DFT results

We ran PBEsol on r2SCAN geometries on Sc migration by the vacancy mechanism in VN [P-6m2] (on V's site, paired with a vacancy of V) (remark: not checked against measurements; a structure wasn't relaxed in its final electronic state) and found that its solute–vacancy binding enthalpy at 0 K (positive when the pair is bound) is 0.67 eV. We ran PBEsol on r2SCAN geometries on osmium diffusion by exchange with a vacancy in TiSi₂ [Fddd, #70] (on Ti's site, paired with a vacancy of Ti, axes a < b < c) (remark: not checked against measurements) and found that its solute–vacancy binding enthalpy at 0 K (positive when the pair is bound) is 0.37 eV. When Li migration by the vacancy mechanism in PtAl2 [Fm-3m] (on Al's site, paired with a vacancy of Al) is calculated with optB86b-vdW on r2SCAN geometries (remark: not checked against measurements), the solute–vacancy binding enthalpy at 0 K (positive when the pair is bound) is 0.00 eV. We ran PBEsol on r2SCAN geometries on tin diffusion by exchange with a vacancy in RhSi [Pnma, #62] (on Si's site, paired with a vacancy of Si, axes b < a < c) (remark: not checked against measurements) and found that its solute–vacancy binding enthalpy at 0 K (positive when the pair is bound) is 0.32 eV. We ran r2SCAN on antimony diffusion by exchange with a vacancy in Mo₃Si [Pm3̄n, #223] (on Mo's site, paired with a vacancy of Mo) (remark: not checked against measurements) and found that its solute–vacancy binding enthalpy at 0 K (positive when the pair is bound) is 1.60 eV. We ran PBEsol on r2SCAN geometries on bismuth diffusion by exchange with a vacancy in IrAl [Pm3̄m, #221] (on Ir's site, paired with a vacancy of Ir) (remark: not checked against measurements; may not be converged with the cell's size) and found that its solute–vacancy binding enthalpy at 0 K (positive when the pair is bound) is 0.37 eV. When calcium diffusion by exchange with a vacancy in MoSi₂ [I4/mmm, #139] (on Si's site, paired with a vacancy of Si) is calculated with PBEsol on r2SCAN geometries (remark: not checked against measurements; may not be converged with the cell's size), the solute–vacancy binding enthalpy at 0 K (positive when the pair is bound) is 0.99 eV. When gold diffusion by exchange with a vacancy in Ta₂AlC [P6₃/mmc, #194] (on Al's site, paired with a vacancy of Al) is calculated with RPBE on r2SCAN geometries (remark: not checked against measurements), the solute–vacancy binding enthalpy at 0 K (positive when the pair is bound) is -0.09 eV. When Li migration by the vacancy mechanism in RuTi [Pm-3m] (on Ti's site, paired with a vacancy of Ti) is calculated with optB86b-vdW on r2SCAN geometries (remark: not checked against measurements; may not be converged with the cell's size), the solute–vacancy binding enthalpy at 0 K (positive when the pair is bound) is -0.52 eV. When rhenium diffusion by exchange with a vacancy in TiB₂ [P6/mmm, #191] (on Ti's site, paired with a vacancy of Ti) is calculated with optB86b-vdW on r2SCAN geometries (remark: not checked against measurements; may not be converged with the cell's size), the solute–vacancy binding enthalpy at 0 K (positive when the pair is bound) is 0.79 eV. We ran PBEsol on r2SCAN geometries on gold diffusion by exchange with a vacancy in RuAl [Pm3̄m, #221] (starting from Au on Al's site and a vacancy of Al, whose lowest pair has Au moved to Ru's site) (remark: not checked against measurements; a structure wasn't relaxed in its final electronic state; the lowest pair isn't fully relaxed; a lower, disordered structure isn't counted; the vacancy wasn't relaxed in its final electronic state) and found that its solute–vacancy binding enthalpy at 0 K (positive when the pair is bound) is 0.44 eV. We ran r2SCAN on magnesium diffusion by exchange with a vacancy in Ta₂C [P3̄m1, #164] (on Ta's site, paired with a vacancy of Ta) (remark: not checked against measurements) and found that its solute–vacancy binding enthalpy at 0 K (positive when the pair is bound) is 0.74 eV.